First-principles data

cubic GaP, Ti atom occupying a Ga lattice site (Ti_Ga), charge 0, spin 1/2, about D2 symmetry, nucleus: P with 3 Ga at 2.35 to 2.37 Å and 1 Ti at 2.42 Å, 2.42 Å from the atom with the most spin, mean of 4 alike by HSE (remark: the isotropic part lacks core polarization) => principal ³¹P hyperfine value (smallest in size) -47.6 MHz, principal ³¹P hyperfine value (middle in size) -50.4 MHz, principal ³¹P hyperfine value (largest in size) -59.7 MHz